HSE06+D3 gives ordered AgGaTe0.5Se1.5 (C2, #5) a theoretical band gap of 1.46 eV. Boltzmann equation in r²SCAN gives LuAlCO (P3m1, #156) (temperature: 300) a mean lattice thermal conductivity in r2SCAN at 300 K of 23.4 W/(m K). r²SCAN+rVV10 gives KBr (Pm-3m) a magnetic moment of 0.00 μB/atom. r²SCAN predicts that RaBaI2F2 (P4mm, #99) has a volume of 30.4 Å³/atom.